Computed values

- p(2×2)-O/Ir(111) (0.25 ML, fcc hollow), C atom (bonded to 3 C, and to O of the surface) of intact adsorbed (1,3-cyclohexadiene)(methylcyclopentadienyl)iridium, coverage 0.98 × 10¹⁴ cm⁻²: r²SCAN+rVV10 (remark: partly dissociated, with a bond stretched by over 18%; a bond of the surface opens) lower end of the C–C bond-length range 1.51 Å, C-C bond length (max) 1.55 Å, C(adsorbate)-O(surface) bond distance 1.45 Å, Δz above the uppermost heavy atom of the adsorbate-free surface 1.7 Å
- (0001) surface of β-Si$_3$N$_4$ with NH$_2$ and NH coverages of 6.0 and 6.0 nm⁻², C atom (in a molecule with no bond to the surface; bonded to 3 C and Hf; one of 2 alike) of intact adsorbed Hf(MeCp)2Me(OMe), coverage 0.67 × 10¹⁴ cm⁻²: r²SCAN+rVV10 lower end of the C–C bond-length range 1.42 Å, C-C bond length (max) 1.49 Å, bond distance R(C–Hf) 2.55 Å, Δz above the uppermost heavy atom of the adsorbate-free surface 3.8 Å
- (2×1)-reconstructed bare diamond(100) surface with unbuckled dimers, surface C atom (bonded to 3 C, and to S of the adsorbate; 0.1 Å above the adsorbate-free surface's top heavy atom) beside reacted EtSH (split into C2H5S (on C) and H (on C)), coverage 0.99 × 10¹⁴ cm⁻²: r²SCAN+rVV10 (remark: other products may be lower) lower end of the C–C bond-length range 1.53 Å, C-C bond length (max) 1.63 Å, C(surface)-S(adsorbate) bond distance 1.82 Å
- bare zinc-blende ZnS(110), C atom (bonded to 2 C and N) of intact adsorbed aniline, coverage 0.82 × 10¹⁴ cm⁻²: r²SCAN+rVV10 lower end of the C–C bond-length range 1.39 Å, C-C bond length (max) 1.40 Å, bond distance R(C–N) 1.43 Å, Δz above the uppermost heavy atom of the adsorbate-free surface 2.1 Å